1. MnV<sub>2</sub>O<sub>4</sub> [Fd-3m]: r²SCAN ρ 4.83 g/cm3, energy relative to the most stable decomposition products -36 meV atom⁻¹, crystal binding energy relative to isolated atoms 5.90 eV/atom; vs observed: density 4.76 g/cm³ (cubic spinel, pycnometry)
2. perovskite CaMnO<sub>3</sub> [Pnma]: r²SCAN shear modulus of elasticity 114 GPa, modulus of elasticity 288 GPa
3. CaCuInTe<sub>3</sub> [Cm]: DD-r²SCANH with spin-orbit coupling excess of the smallest direct bandgap over the fundamental bandgap at the DD-r2SCANH level 0.00 eV
4. CdNi<sub>2</sub>TeO<sub>6</sub> [R3]: r²SCAN+U E<sub>f</sub> -1.30 eV/atom
5. LaCrSbO<sub>6</sub> [Cc], temperature: 300: Boltzmann equation in PET-OMat, on a structure that the potential relaxed and DFT didn't (remark: without scattering by spins) lattice thermal conductivity along the b axis at room temperature from the Boltzmann transport equation with a machine-learning potential 3.29 W m⁻¹ K⁻¹, lattice thermal conductivity κ<sub>L</sub> in the c direction at room temperature from the phonon BTE with a machine learning interatomic potential 2.97 W m⁻¹ K⁻¹
6. Y<sub>6</sub>CN<sub>2</sub> [C2/m], (20-1) surface plane: r²SCAN surface energy per unit area 1.05 J/m2
7. Sc<sub>4</sub>TiN<sub>5</sub> [I4/mmm]: anisotropic Eliashberg theory in r²SCAN anisotropic Eliashberg T<sub>c</sub> (r2SCAN, with any spin-orbit correction) 13.0 K
8. Sn<sub>2</sub>Te<sub>3</sub> [R-3]: rev-vdW-DF2 E<sub>f</sub> -0.05 eV/atom